Simulation summary

Mn₂Co₃NiAu₂N (Fmm2, orthorhombic) by SevenNet-l3i5 (machine-learned potential) -> enthalpy of formation 0.02 eV per atom